First-principles data

initially clean Mo(110) with 4.8 Cl atoms added per nm², recoil ejection of MoCl from the surface, MoCl incl. shared ligands, outward surface-normal kick, 10 Mo-Mo, 1 Mo-Cl, 2 Cl-Mo surface bonds, Mo 1.82 Å below the top atom, 0.84 nm² cell, 0 K by r2SCAN molecular dynamics (remark: not checked against measurements) => outward kinetic energy left to the MoCl once it has escaped (estimated after a recoil of 11.08 eV) 0.60 eV, outward kinetic energy left to the MoCl once it has escaped (estimated after a recoil of 11.82 eV) 1.37 eV